Calculated properties

| Crystal | Space group | Theory | Enthalpy of formation [eV atom⁻¹] |
|---|---|---|---|
| cubic Al₃Co₄Ga | Im3̄m, #229 | PET-OMat-S (machine-learned potential) | -0.52 |